DFT results

| crystal | case | method | remark | (+1/0) charge transition level above the a-InGaZn4O7 VBM [eV] |
|---|---|---|---|---|
| O-deficient site (V_O) with 2 H added, close to the a-Al2O3/a-InGaZn4O7 interface | 0.2 Å from interface 2 on the amorphous InGaZn4O7 side | r2SCAN | one site in one model; a metastable level in HSE06; includes a wider rearrangement of the stack; the same calculation in HSE06 missed its lab check | 1.28 |